Simulation summary

[r2SCAN meta-GGA] RuAlCa2O6 in C2/m, No. 12: electron effective mass = 11.00 m0
[r2SCAN meta-GGA] La4PtGa3 in Pmm2: K_0 = 57 GPa
[r2SCAN meta-GGA] YNiAs in P-6m2: per-atom electron population of the occupied Y(4d) states = 2.1, barycentre of the filled part of the Y 4d band referenced to the Fermi energy = -2.68 eV, per-atom electron population of the occupied Ni(3d) states = 8.9, barycentre of the filled part of the Ni 3d band referenced to the Fermi energy = -1.79 eV, per-atom electron population of the occupied As(4s) states = 1.5, barycentre of the filled part of the As 4s band referenced to the Fermi energy = -11.67 eV
[HSE06 hybrid DFT] GaBa5Br5 in C2/m, No. 12: calculated energy gap = 0.00 eV
[r2SCAN+rVV10] In6SnTe10 in C2: average Bader volume of In = 23.1 Å^3, average Bader volume of Sn = 28.3 Å^3, average Bader volume of Te = 43.9 Å^3
[r2SCAN meta-GGA] Ir3Dy2Ge5 in Ibam, No. 72: per-atom electron population of the occupied Ge(4p) states = 2.8, barycentre of the filled part of the Ge 4p band referenced to the Fermi energy = -4.08 eV
[r2SCAN meta-GGA] La2Pt8Ge in Amm2: magnitude of C_Q(Ge) = 31.5 MHz, highest ν_NQR(Ge) = 4.85 MHz
[r2SCAN+rVV10] C3H4KN9O3 in P-1, No. 2: d_NN(K–N) = 2.75 Å
[r2SCAN+rVV10] ZrHSeI in R3m: distance to the convex hull = 0.0 meV atom⁻¹, cohesive energy (E_coh) = 4.26 eV per atom, crystallographic density D_x = 5.94 g cm⁻³, spin-orbit-corrected formation energy per atom = -1.137 eV per atom
[r2SCAN meta-GGA] InNb2Ta3 in C2/m, No. 12: ε_2 at 0.5 eV excluding the intraband (Drude) term = 123, ε_2 at 0.75 eV excluding the intraband (Drude) term = 72, ε_2 at 1 eV excluding the intraband (Drude) term = 49, ε_2 at 1.25 eV excluding the intraband (Drude) term = 38, ε_2 at 1.5 eV excluding the intraband (Drude) term = 33, ε_2 at 2 eV excluding the intraband (Drude) term = 23
[r2SCAN meta-GGA] RuCdPb2O6 in P2_1/c, No. 14: calculated band gap in the semiconducting spin channel = 0.46 eV
[r2SCAN shifted to the HSE06 gap] α-hafnium oxide phosphate: real part of the refractive index at 589 nm with the electric field 58° off the a axis = 1.75, index of refraction for b-polarized light (589 nm) = 1.76, n (λ = 589 nm, E at 16° to c) = 1.76
[r2SCAN meta-GGA] Pd6CaSi4 in P-6m2, No. 187: plasma frequency = 3.73 eV, square root of the mean-square Fermi velocity = 5.59 ×10⁵ m/s, resistivity–mean free path product (ρλ) = 21.0 ×10⁻¹⁶ Ω m², minimum plasma energy ħω_p = 3.51 eV, highest plasma frequency ω_p in any direction = 4.13 eV, electrical resistivity times electron mean free path (ρ·λ) for transport along the best axis = 16.8 ×10⁻¹⁶ Ω m²
[HSE06 hybrid DFT] Ni2SnTe3 in P-3m1: calculated energy gap = 0.00 eV
[r2SCAN+U] FeMnSr3O7 in I4mm, No. 107: conduction-band effective mass parallel to the ab plane = 0.81 m0, effective electron mass in the c direction = 3.1 m0
[r2SCAN meta-GGA] InAuSc4C2 in P-6m2, No. 187: barycentre of the filled part of the In 5p band referenced to the Fermi energy = -1.90 eV, per-atom electron population of the occupied C(2p) states = 3.5, barycentre of the filled part of the C 2p band referenced to the Fermi energy = -2.17 eV
[r2SCAN meta-GGA] Pd2Au5In in Pbam: average net Bader charge per Pd atom = -0.05 e, average net Bader charge per Au atom = -0.17 e, average net Bader charge per In atom = 0.94 e
[r2SCAN meta-GGA] Ir4TiMg3 in P4/mmm, No. 123: reflectance (λ = 450 nm) = 53 %, reflectance (λ = 550 nm) = 58 %, reflectance (λ = 633 nm) = 53 %, reflectance (λ = 650 nm) = 52 %
[r2SCAN meta-GGA] NpB2C in R-3m, No. 166: density of states at the Fermi level = 0.33 per eV per atom
[r2SCAN+rVV10] alpha-tin monoselenide: V_zz at the Sn nucleus = -11.5 ×10²¹ V/m², asymmetry parameter η of the Sn EFG tensor = 0.32, V_zz at the Se nucleus = -7.29 ×10²¹ V/m², asymmetry parameter η of the Se EFG tensor = 0.02
[r2SCAN meta-GGA] Zn2Sr2AsP2 in C2/m, No. 12: atomic volume = 22.7 Å³/atom
[r2SCAN meta-GGA] GaPt2YGe in P4/nmm, No. 129: plasma frequency = 4.26 eV, square root of the mean-square Fermi velocity = 5.34 ×10⁵ m/s, resistivity–mean free path product (ρλ) = 15.5 ×10⁻¹⁶ Ω m², minimum plasma energy ħω_p = 1.77 eV, highest plasma frequency ω_p in any direction = 5.07 eV, electrical resistivity times electron mean free path (ρ·λ) for transport along the best axis = 11.0 ×10⁻¹⁶ Ω m²
[r2SCAN meta-GGA] Ir4MgGe6 in I-42m, No. 121: average net Bader charge per Mg atom = 1.64 e, average net Bader charge per Ir atom = -1.06 e, average net Bader charge per Ge atom = 0.43 e
[r2SCAN+rVV10 shifted to the HSE06 gap] AgMn2InSe4 in I-42m: long-wavelength refractive index = 2.53, clamped-ion dielectric permittivity ε(∞) = 6.42, optical constant n at 589 nm = 2.84, zero-frequency electronic birefringence Δn(0) = 0.012, birefringence (λ = 589 nm) = 0.032, photon energy at which the direct absorption coefficient reaches 1 μm⁻¹ = 2.24 eV
[r2SCAN+rVV10] ordered Mg0.75Hg0.25Te in P-43m, No. 215: average Bader volume of Mg = 7.6 Å^3, average Bader volume of Hg = 29.7 Å^3, average Bader volume of Te = 54.3 Å^3
[HSE06 hybrid DFT] AuAgSe2 in C2/m, No. 12: calculated band gap in the presence of spin-orbit coupling = 0.00 eV
[r2SCAN meta-GGA] Y2Pt3GaSi4 in P-4m2: K_0 = 149 GPa
[r2SCAN meta-GGA] Zn2Co4Fe in Cmmm, No. 65: atomic volume = 12.2 Å³/atom
[r2SCAN meta-GGA] Bi2Pd8Se in Immm, No. 71: V_zz at the Bi nucleus = -20.4 ×10²¹ V/m², asymmetry parameter η of the Bi EFG tensor = 0.48, magnitude of C_Q(Bi) = 208 MHz, highest ν_NQR(Bi) = 34.0 MHz, V_zz at the Se nucleus = 7.08 ×10²¹ V/m², asymmetry parameter η of the Se EFG tensor = 0.28
[r2SCAN meta-GGA] Hf3Co2 in Immm: CIELAB lightness L* = 81, a* = 0.00, yellowness (b*) = 2, CIELAB chroma = 2
[r2SCAN meta-GGA] CuPt14Pd in Amm2, No. 38: density of states at the Fermi level = 1.53 per eV per atom
[r2SCAN meta-GGA] Ir6NiFe2 in P4_2/mnm, No. 136: net magnetization = 0.00 μ_B/atom